Se1 Zn1, zinc–selenium divacancy by HSE06 (remark: the host may rearrange around v_Se–v_Zn(+2); shallow levels aren't counted) -> highest stable charge 2 e
α-Al2O3, O-site vacancy complexed with Cl at the O position by HSE06 (remark: shallow levels aren't counted) -> highest stable charge 3 e